Simulation summary

PET-OMat-S (machine-learned potential) run on Ta₂Ti₃Ru₇ (space group P3m1, No. 156) (remark: doubtful: the cell and its end members may not have kept one structure) finished: mixing enthalpy with respect to P3̄m1 Ti₅Ru₇ and P3̄m1 Ta₅Ru₇ = -5.679 meV/atom